[r2SCAN+U] Zr2Ce5O12 in C2/m: O 2p orbital occupancy per atom = 4.8, DOS-weighted average of E − EF over occupied O 2p states = -4.00 eV
[r²SCAN] CuCaSrGeSi2 in Fmmm: absorption cross section per unit volume of a small sphere in water from 400 to 700 nm = 10 μm²/μm³, absorption cross section per unit volume of a small sphere in water from 700 to 1350 nm = 5.0 μm²/μm³
[HSE06] Y2S3O12 in R-3c: theoretical energy gap = 7.79 eV
[r²SCAN] MnBaH9 in P6_3/mmc: basal-plane hole effective mass = 14 m₀, hole eff. mass (c direction) = 4.0 m₀